DFT results

Ba4As2Te [I-42d]
functional: r2SCAN+rVV10
theoretical density: 5.34 g/cm³
E$_{compound}$ − E$_{competing}$ phases: -42 meV per atom
cohesive energy (E$_{coh}$): 4.11 eV atom⁻¹

Cs2Rb2BaSrTh2O8 [P2]
functional: r2SCAN
theoretical density: 6.18 g/cm³
E$_{compound}$ − E$_{competing}$ phases: -3 meV per atom
cohesive energy (E$_{coh}$): 5.35 eV atom⁻¹

wurtzite boron monoarsenide
functional: r2SCAN
theoretical density: 5.20 g/cm³
E$_{compound}$ − E$_{competing}$ phases: 30 meV per atom
cohesive energy (E$_{coh}$): 4.62 eV atom⁻¹
measured: BAs (zincblende, F-43m): density = 5.22 g/cm³ (300 K)

orthorhombic Hf$_2$N$_2$Po [Immm]
functional: r2SCAN
theoretical density: 9.97 g/cm³
cohesive energy (E$_{coh}$): 6.40 eV atom⁻¹

tetragonal Li$_7$SrCo$_{10}$Al$_{12}$ [P4/nmm]
functional: r2SCAN
theoretical density: 3.94 g/cm³
E$_{compound}$ − E$_{competing}$ phases: 32 meV per atom
cohesive energy (E$_{coh}$): 3.80 eV atom⁻¹
N(E$_F$): 0.32 per eV per atom

rhombohedral Mg$_2$Pt$_3$O$_8$ [R-3m]
functional: r2SCAN
theoretical density: 8.29 g/cm³
E$_{compound}$ − E$_{competing}$ phases: 29 meV per atom
cohesive energy (E$_{coh}$): 4.67 eV atom⁻¹

TiCoGa4Ge [P4/mmm]
functional: r2SCAN
theoretical density: 7.16 g/cm³
E$_{compound}$ − E$_{competing}$ phases: 93 meV per atom
cohesive energy (E$_{coh}$): 3.74 eV atom⁻¹
N(E$_F$): 0.43 per eV per atom

orthorhombic Nb$_3$MoN$_6$ [Pmc2$_1$]
functional: r2SCAN
theoretical density: 7.75 g/cm³
E$_{compound}$ − E$_{competing}$ phases: 13 meV per atom
cohesive energy (E$_{coh}$): 6.34 eV atom⁻¹
N(E$_F$): 0.11 per eV per atom

trigonal Zr$_{32}$O$_9$N$_{27}$ [P3m1]
functional: r2SCAN
theoretical density: 6.81 g/cm³
E$_{compound}$ − E$_{competing}$ phases: 62 meV per atom
cohesive energy (E$_{coh}$): 7.19 eV atom⁻¹
N(E$_F$): 0.13 per eV per atom

tetragonal WGe [P4/mmm]
functional: r2SCAN
theoretical density: 13.99 g/cm³
E$_{compound}$ − E$_{competing}$ phases: 125 meV per atom
cohesive energy (E$_{coh}$): 5.80 eV atom⁻¹
N(E$_F$): 0.29 per eV per atom

beta-GaAlO$_3$
functional: r2SCAN
theoretical density: 4.89 g/cm³
cohesive energy (E$_{coh}$): 5.69 eV atom⁻¹

monoclinic rubidium scandium double tungstate [P2/c]
functional: r2SCAN+rVV10
theoretical density: 6.40 g/cm³
E$_{compound}$ − E$_{competing}$ phases: 31 meV per atom
cohesive energy (E$_{coh}$): 6.44 eV atom⁻¹

rhombohedral Sc$_2$PS [R-3m]
functional: r2SCAN+rVV10
theoretical density: 3.50 g/cm³
E$_{compound}$ − E$_{competing}$ phases: -3 meV per atom
cohesive energy (E$_{coh}$): 5.76 eV atom⁻¹
N(E$_F$): 0.36 per eV per atom

CuAlSi2P4 [I-42m]
functional: r2SCAN
theoretical density: 3.05 g/cm³
E$_{compound}$ − E$_{competing}$ phases: 34 meV per atom
cohesive energy (E$_{coh}$): 4.17 eV atom⁻¹

trigonal Y$_{18}$O$_{18}$(CN$_2$)$_6$Te$_2$Se [P-31m]
functional: r2SCAN
theoretical density: 4.74 g/cm³
E$_{compound}$ − E$_{competing}$ phases: 29 meV per atom
cohesive energy (E$_{coh}$): 6.74 eV atom⁻¹

tetragonal CuInGeS$_4$ [I-4]
functional: r2SCAN+rVV10
theoretical density: 4.24 g/cm³
E$_{compound}$ − E$_{competing}$ phases: 7 meV per atom
cohesive energy (E$_{coh}$): 3.85 eV atom⁻¹
measured: CuInGeS4 (tetragonal): density = 4.09 g/cm³ (calculated from lattice parameters, X-ray)

rhombohedral Li$_2$Zr$_3$N$_4$ [R-3m]
functional: r2SCAN
theoretical density: 5.78 g/cm³
E$_{compound}$ − E$_{competing}$ phases: 14 meV per atom
cohesive energy (E$_{coh}$): 5.96 eV atom⁻¹
N(E$_F$): 0.23 per eV per atom

orthorhombic W$_6$AlGe [Pmma]
functional: r2SCAN
theoretical density: 16.09 g/cm³
E$_{compound}$ − E$_{competing}$ phases: 33 meV per atom
cohesive energy (E$_{coh}$): 6.92 eV atom⁻¹
N(E$_F$): 0.21 per eV per atom

orthorhombic cesium stannate [Cmc2$_1$]
functional: r2SCAN
theoretical density: 4.70 g/cm³
cohesive energy (E$_{coh}$): 3.87 eV atom⁻¹

Ru2NbO6 [C2/m]
functional: r2SCAN
theoretical density: 6.57 g/cm³
cohesive energy (E$_{coh}$): 5.79 eV atom⁻¹
N(E$_F$): 0.283 per eV per atom

triclinic CsSe$_3$S$_3$ [P-1]
functional: r2SCAN+rVV10
theoretical density: 3.62 g/cm³
cohesive energy (E$_{coh}$): 2.95 eV atom⁻¹

Ni6GeO8 [Fm-3m]
functional: r2SCAN+U
theoretical density: 6.31 g/cm³

Be4PaN4 [I41/amd]
functional: r2SCAN
theoretical density: 6.42 g/cm³
E$_{compound}$ − E$_{competing}$ phases: 196 meV per atom
cohesive energy (E$_{coh}$): 5.70 eV atom⁻¹

orthorhombic Al$_5$Mo$_7$N$_{14}$ [Cmcm]
functional: r2SCAN
theoretical density: 6.68 g/cm³
cohesive energy (E$_{coh}$): 5.73 eV atom⁻¹
N(E$_F$): 0.143 per eV per atom